Calculated properties

formula, space group, functional, result
Ti2Sn, P63/mmc, MS2, D(E) averaged from about 0.2 eV below to about 0.2 eV above EF 0.520 states/eV per atom
MoZr3Si2, Fmm2, DFT-r2SCAN, mass per unit volume 6.607 g/cc; mean nearest-neighbour distance 2.692 Å; a-axis length 5.236 Å; cell length b 8.868 Å; unit-cell parameter c 9.220 Å; average distance from the Zr site to its 15 nearest neighbors 3.128 Å